First-principles data

| Crystal | Symmetry | System | Functional | Result |
|---|---|---|---|---|
| V<sub>3</sub>W<sub>2</sub>Si<sub>3</sub> (vanadium tungsten silicide) | P6<sub>3</sub>/mcm | - | r2SCAN | largest atomic moment 1.52 μB; magnetisation 0.00 T; size of the spin polarisation at Fermi level 0.0 %; lead of parallel spins over the best other order -20 meV per magnetic atom |
| InPb<sub>3</sub> intermetallic | Pm-3m | (111) surface | r2SCAN+rVV10 | surface energy 0.5 J/m² |
| BaRh<sub>2</sub>P<sub>2</sub> (barium rhodium phosphide) | I4/mmm | - | r2SCAN | density 6.78 g/cm³; energy above competing phases -95 meV/atom; cohesive energy 5.04 eV/atom; states at Fermi level 0.65 per eV per atom |
| CsCaAl6Ge2 | P4/mmm | (001) surface | PBE | work function 1.4 eV |
| Si: silicon with 3 B and 1 Ga added, and 3 Si removed, in charge state −1, structure 927dc1 | - | - | r2SCAN | energy from the start 0.02 eV |
| BeSr<sub>2</sub>Ge<sub>2</sub>O<sub>7</sub> | P-42<sub>1</sub>m | - | r2SCAN | computed band gap 4.4 eV |
| Si, doped with 10^19.75 cm⁻³ Ga, grown at 1200 °C with 10^−4 bar of hydrogen, annealed at 600 °C | - | - | r2SCAN | log10 of the holes per cm³ 19.75; acceptor level 0.0398 eV; log10 of the compensating charge per cm³ 12.09; supersaturation -0.378 eV |
| SrHg<sub>2</sub>F<sub>6</sub> (strontium mercury fluoride) | Immm | - | r2SCAN | net magnetic moment 0.0 μB per atom |
| CdRh2O4 | Fd-3m | - | r2SCAN | formation energy -1.1 eV per atom |
| KYZnTe3 | Cmcm | - | r2SCAN+rVV10 | volume 32 Å³ per atom |
| Σ = 5 (210) CSL boundary in Al with Ge and Ni segregants | - | - | PBE | boundary energy 0.028 J/m²; segregation energy -0.559 eV per solute; boundary expansion 1.07 Å |
| Ba<sub>3</sub>PN | P2<sub>1</sub>/c | (10-2) surface | r2SCAN+rVV10 | surface energy 0.5 J/m² |